Simulation summary

Task: estimate the PET-OMAD-S (machine-learned potential) result for HfSeH₂ [Pmn2₁] ([100] axis strained uniaxially by -2%) (remark: without LO-TO splitting).
Answer: highest phonon wavenumber at q = 0 (without LO–TO splitting) 1447 cm-1